First-principles data

Calculations on PtPd2W (Fmmm) with MACE-MPA-0 (machine-learned potential) yield an enthalpy of mixing ΔH_mix from the I4/mmm end members WPd3 and WPt3 of -4.528 meV atom⁻¹.

Calculations on AlGa2P2As (P1) with r2SCAN yield a unit cell dimension a of 3.911 Å, a lattice constant b of 6.768 Å and a unit cell dimension c of 10.34 Å.

With HSE06, we obtain for Cs16SeCl11Br4 (C2/m) a computed max. energy gap near E_F of 2.686 eV, a computed occupied-unoccupied gap of 1.642 eV and a largest atomic spin magnetic moment of 0.875 Bohr magnetons.

With r2SCAN+D3(BJ), we obtain for a sheet of ZrPt2Se5Te (Cm) (1 layer) a conduction-band effective mass of 0.53 mₑ.

With LDA, we obtain for the (110) surface of InGaNAs (Pmc21) (16.4 Å film) an electron affinity (EA) of 4.96 eV.

Calculations on Ta substituting for Zn (site 3 of 3) in 6H-ZnS (P63mc) (1 in 18) with EV93 (remark: doubtful: the moment doesn't fit the electron count, so bands are partly filled on this k-mesh) yield a computed max. energy gap near E_F of 1.858 eV and a computed occupied-unoccupied gap of 0.000 eV. Experimentally, undoped ZnS (6H, P63mc) has a band gap of 3.84 eV.

With HSE06, we obtain for a sheet of GeBiGaTe4 (C2/m) (2 layers) an ionisation energy of 5.03 eV.

With r2SCAN+D3(BJ)-ATM, we obtain for the (001) surface of AgCu4 (C2/m) (12.4 Å film) a surface energy γ of 2.01 J m-2.

Calculations on Rh9Nb2Sc (P4/mmm) with MACE-MPA-0 (machine-learned potential) yield a G_H of 117.2 GPa, a VRH Young's modulus of 299.9 GPa, an elastic constant C11 of 351.4 GPa, an elastic constant C12 of 168.3 GPa, an elastic constant C13 of 166.0 GPa and an elastic constant C33 of 339.2 GPa.

Calculations on RuCr3Mn4 (Pmmm) with PBEsol (remark: doubtful) yield a cell volume per atom of 11.3 A^3/atom.

Calculations on Sb2Se2Te (R-3m) with r2SCAN+rVV10 yield a unit cell dimension a of 4.116 Å and a unit cell dimension c of 29.78 Å. Experimentally, Sb2Se2Te (R-3m) has a = 4.105 Å (tetradymite type).

With r2SCAN, we obtain for Pd substituting for Ni in SrRuNiSi2 (I-4m2) (1 in 5) a unit cell dimension a of 4.044 Å, a unit cell dimension c of 10.77 Å, an average nearest-neighbor distance at the 4-coordinate dopant site of 2.423 Å and a relative change in mean atomic volume of 0.779 %.

With r2SCANh, we obtain for a neutral Ge interstitial in GeFCl (P1) (36-atom cell) a computed max. energy gap near E_F of 2.378 eV and a computed occupied-unoccupied gap of 2.378 eV.

With r2SCAN, we obtain for HfPb2Ba4O8 (I4/mmm) a cell volume per atom of 19.8 A^3/atom.

With MACE-MPA-0 (machine-learned potential), we obtain for Br substituting for I in RbSr2O6I (R-3) (1 in 4) an energy of substitution of 4.98 eV.

With optB88-vdW, we obtain for Zn(Ga) in Ga2IrBa (P63/mmc) (1 in 16) an average DOS within approximately ±0.4 eV of the Fermi level of 0.698 states/eV per atom.